SrNpZrO6 in P-31c was studied in r²SCAN shifted to the HSE06 gap, where its ordinary-ray index of refraction at a wavelength of 589 nm equals 2.07 and its real part of the refractive index for E ∥ c at 589 nm equals 1.86. Within r²SCAN shifted to the HSE06 gap, Ga2GeSe4 in Cccm is found to have a refractive index na at 589 nm of 3.60, a refractive index along the b axis at 589 nm of 3.93 and a real part of the refractive index for E ∥ c at 589 nm of 4.05. Within r²SCAN shifted to the HSE06 gap, Ag3SbS3 in P21/c is found to have a n(589 nm) at 9° from c of 3.16, a refractive index n for 589 nm light polarised nearly normal to the b–c plane of 3.19 and a refractive index along the b axis at 589 nm of 3.22. In the lab, Ag3SbS3 (pyrargyrite) shows a refractive index of 3.084 (at 671 nm, in the basal plane, Li line). Within r²SCAN+U shifted to the HSE06 gap, erythrosiderite (K2FeCl5·H2O) is found to have a refractive index na at 589 nm of 1.76, a refractive index along the b axis at 589 nm of 1.83 and a real part of the refractive index for E ∥ c at 589 nm of 1.80. Experimentally, it has a refractive index of 1.75 (erythrosiderite, at 589 nm, single tabulated value). Rb3Zn2PdF9 in P-3m1 was studied in r²SCAN shifted to the HSE06 gap, where its ordinary-ray index of refraction at a wavelength of 589 nm equals 1.60 and its real part of the refractive index for E ∥ c at 589 nm equals 1.59. Within r²SCAN shifted to the HSE06 gap, Rb4NpPu3O12 in Immm is found to have a refractive index na at 589 nm of 2.47, a refractive index along the b axis at 589 nm of 2.20 and a real part of the refractive index for E ∥ c at 589 nm of 2.35. LaScGe2O7 in C2 was studied in r²SCAN shifted to the HSE06 gap, where its n(589 nm) at 12° from c equals 1.82, its refractive index along the b axis at 589 nm equals 1.86 and its n (λ = 589 nm, E at 22° to a) equals 1.88. CsAgO in I4/mmm was studied in r²SCAN+rVV10 shifted to the HSE06 gap, where its ordinary-ray index of refraction at a wavelength of 589 nm equals 2.11 and its real part of the refractive index for E ∥ c at 589 nm equals 1.93. Y2Te2Se in Ibam was studied in r²SCAN+rVV10 shifted to the HSE06 gap, where its refractive index na at 589 nm equals 3.18, its refractive index along the b axis at 589 nm equals 3.42 and its real part of the refractive index for E ∥ c at 589 nm equals 3.37. Within r²SCAN shifted to the HSE06 gap, Ra2CuO3 in Immm is found to have a refractive index na at 589 nm of 1.99, a refractive index along the b axis at 589 nm of 3.37 and a real part of the refractive index for E ∥ c at 589 nm of 2.14. Within r²SCAN shifted to the HSE06 gap, NaMnP in P4/nmm is found to have an ordinary-ray index of refraction at a wavelength of 589 nm of 3.61 and a real part of the refractive index for E ∥ c at 589 nm of 2.95. Within r²SCAN+U+rVV10 shifted to the HSE06 gap, MnHBr4 in P-1 is found to have a n(589 nm) at 31° from c of 1.76, a n (λ = 589 nm, E at 32° to a) of 2.30 and a n(589 nm) at 32° from the b axis of 2.68. Within r²SCAN+U shifted to the HSE06 gap, Cs4Fe2O5 in C2/c is found to have a n (λ = 589 nm, E at 34° to a) of 1.80, a refractive index along the b axis at 589 nm of 1.91 and a n(589 nm) at 52° from c of 1.92. Cs3Sm2TmSe6 in C2/m was studied in r²SCAN+rVV10 shifted to the HSE06 gap, where its index of refraction at 589 nm for light polarized perpendicular to the ab-plane equals 2.36, its refractive index along the b axis at 589 nm equals 2.47 and its refractive index na at 589 nm equals 2.47. orthorhombic lanthanum dititanate in Cmc21 was studied in r²SCAN shifted to the HSE06 gap, where its refractive index na at 589 nm equals 2.25, its refractive index along the b axis at 589 nm equals 2.21 and its real part of the refractive index for E ∥ c at 589 nm equals 2.24. CsSbO3 in R-3 was studied in r²SCAN shifted to the HSE06 gap, where its ordinary-ray index of refraction at a wavelength of 589 nm equals 1.76 and its real part of the refractive index for E ∥ c at 589 nm equals 1.75. Within r²SCAN+rVV10 shifted to the HSE06 gap, GdBr2Cl in C2/m is found to have a n(589 nm) at 39° from c of 1.78, a refractive index along the b axis at 589 nm of 1.81 and a n (λ = 589 nm, E at 18° to a) of 1.84. Within r²SCAN+rVV10 shifted to the HSE06 gap, C5H4O3 in P21/c is found to have a n(589 nm) at 40° from c of 1.48, a n (λ = 589 nm, E at 38° to a) of 1.86 and a refractive index along the b axis at 589 nm of 1.88. GdCrF6 in R-3 was studied in r²SCAN+U shifted to the HSE06 gap, where its ordinary-ray index of refraction at a wavelength of 589 nm equals 1.50 and its real part of the refractive index for E ∥ c at 589 nm equals 1.51. Cs2Li3GaS4 in Ibam was studied in r²SCAN shifted to the HSE06 gap, where its refractive index na at 589 nm equals 2.04, its refractive index along the b axis at 589 nm equals 2.05 and its real part of the refractive index for E ∥ c at 589 nm equals 2.03. K3LiCe2S6 in C2/m was studied in r²SCAN+rVV10 shifted to the HSE06 gap, where its index of refraction at 589 nm for light polarized perpendicular to the ab-plane equals 2.29, its refractive index along the b axis at 589 nm equals 2.62 and its refractive index na at 589 nm equals 2.63. Within r²SCAN+rVV10 shifted to the HSE06 gap, Ba4PbSe5 in I4 is found to have an ordinary-ray index of refraction at a wavelength of 589 nm of 2.54 and a real part of the refractive index for E ∥ c at 589 nm of 2.60. Within r²SCAN+rVV10 shifted to the HSE06 gap, K3YBi2Te6 in C2/m is found to have an index of refraction at 589 nm for light polarized perpendicular to the ab-plane of 3.17, a refractive index na at 589 nm of 3.99 and a refractive index along the b axis at 589 nm of 4.00. Within r²SCAN+rVV10 shifted to the HSE06 gap, C7H8BBrO3 in P-1 is found to have a n(589 nm) at 31° from the b axis of 1.52, a n (λ = 589 nm, E at 32° to a) of 1.84 and a n(589 nm) at 44° from c of 1.96. Within r²SCAN shifted to the HSE06 gap + spin-orbit coupling, CsRbPbCl4 in I4mm is found to have an ordinary-ray index of refraction at a wavelength of 589 nm of 1.97 and a real part of the refractive index for E ∥ c at 589 nm of 1.82. LiBi3O4Cl2 in Amm2 was studied in r²SCAN shifted to the HSE06 gap + spin-orbit coupling, where its refractive index na at 589 nm equals 2.35, its refractive index along the b axis at 589 nm equals 2.36 and its real part of the refractive index for E ∥ c at 589 nm equals 2.19. Within r²SCAN+rVV10 shifted to the HSE06 gap, Sn4SiS6 in Cc is found to have a refractive index along the b axis at 589 nm of 3.14, a n(589 nm) at 50° from c of 3.20 and a n (λ = 589 nm, E at 14° to a) of 3.84. K3Ag(SO4)2 in P-3m1 was studied in r²SCAN shifted to the HSE06 gap, where its ordinary-ray index of refraction at a wavelength of 589 nm equals 1.60 and its real part of the refractive index for E ∥ c at 589 nm equals 1.62. InRuI6 in C2 was studied in r²SCAN+rVV10 shifted to the HSE06 gap, where its n (λ = 589 nm, E at 28° to a) equals 2.27, its n(589 nm) at 52° from the b axis equals 2.53 and its n(589 nm) at 40° from c equals 2.72. SbBO3 in P-1 was studied in r²SCAN+rVV10 shifted to the HSE06 gap, where its n (λ = 589 nm, E at 35° to a) equals 1.91, its n(589 nm) at 41° from c equals 2.02 and its n(589 nm) at 41° from the b axis equals 2.09. Within r²SCAN shifted to the HSE06 gap, cadmium orthophosphate in P21/c is found to have a refractive index at 589 nm nearly normal to the ab plane of 1.72, a n (λ = 589 nm, E at 4° to a) of 1.73 and a refractive index along the b axis at 589 nm of 1.75. Within r²SCAN shifted to the HSE06 gap, LiRaYS3 in Cmcm is found to have a refractive index na at 589 nm of 2.36, a refractive index along the b axis at 589 nm of 2.30 and a real part of the refractive index for E ∥ c at 589 nm of 2.32.